Within rVV10, S1 Se7 W4 [P3m1, no. 156] is found to have a volume of 21.1 Å³ per atom.
Within MEAM (force field), Fe3 Mn5 [R32, no. 155] is found to have an elastic Debye temperature of 423.0 K.
Ag2 Sb1 Te1 [P-6m2, no. 187] was studied in MACE-MPA-0 (machine-learned potential), where its elastic constant C44 equals 16.35 GPa, its Poisson's ratio (Hill average) equals 0.397, its longitudinal speed of sound in a polycrystal equals 3.107 km/s, its transverse speed of sound in a polycrystal equals 1.284 km/s and its elastic Debye temperature equals 147.7 K.
Within hybrid DFT (HSE06), As1 Ge1 Pb3 Sb3 Sr2 [Cm, no. 8] is found to have a calculated band gap of 0.24 eV.
Au2 Ba1 Ge1 Te4 [I222, no. 23] was studied in hybrid DFT (HSE06), where its calculated smallest direct gap equals 0.580 eV, its hole mass (harmonic mean over directions) equals 0.441 m_e, its shear modulus (Hill average) equals 8.65 GPa, its Young's modulus (Hill average) equals 22.92 GPa, its Poisson's ratio (Hill average) equals 0.325 and its longitudinal speed of sound in a polycrystal equals 2.224 km/s.
Cd1 Mg1 S3 Te1 Zn2 [Cm, no. 8] was studied in DFT (r2SCAN), where its mean electron effective mass equals 0.19 electron masses.
Within DFT-LDA, Cu1 Pd2 Sn1 [Fm-3m, no. 225] is found to have a formation energy of -0.41 eV per atom.
RbLiMgS2 [I-4m2] was studied in MACE-MPA-0+D3(BJ) (machine-learned potential), where its bulk modulus equals 25 GPa.
Within DFT (PBEsol), SnPb [P4/mmm] is found to have a density of 9.564 g/cm³, a mean distance to the nearest neighbour of 3.407 Å, a mean distance from Pb to its 12 nearest neighbours of 3.420 Å and a mean distance from Sn to its 12 nearest neighbours of 3.420 Å.
Within DFT (PBEsol), As3 P1 Rh4 Zr4 [P-43m, no. 215] is found to have a formation energy of -1.05 eV per atom.
Na2 O6 Se1 Si1 [R3, no. 146] was studied in DFT (r2SCAN), where its density equals 3.935 g/cm³, its mean distance to the nearest neighbour equals 1.880 Å, its lattice constant a equals 4.796 Å, its lattice constant c equals 15.82 Å and its mean distance from the Se site to its 6 nearest neighbours equals 1.809 Å.
Within hybrid DFT (HSE06), Cs2CaI4 [I4/mmm] (+0.8% biaxial strain in the (001) plane) is found to have a calculated band gap of 4.75 eV.